DFT results

When TiHf₂O₆ [P4₂/mnm] is calculated with r²SCAN, the BTE-calculated LTC along the a axis at 300 K using r2SCAN is 7.11 W m⁻¹ K⁻¹, the b-axis κ_l at T = 300 K obtained by solving the BTE with the r²SCAN functional is 7.11 W m⁻¹ K⁻¹, the lattice contribution to the c-axis thermal conductivity at 300 K from Boltzmann transport theory at the r2SCAN level is 8.28 W m⁻¹ K⁻¹, the mean free path above which phonons carry half of the heat at 300 K (Boltzmann transport, r²SCAN) is 19.9 nm, the isotopically pure average lattice thermal conductivity at 300 K (r2SCAN, BTE) is 7.55 W m⁻¹ K⁻¹ and the 4ph scattering rate Γ_4ph normalised by the total rate for heat-carrying modes at 300 K (BTE with r2SCAN force constants) is 11.1 %.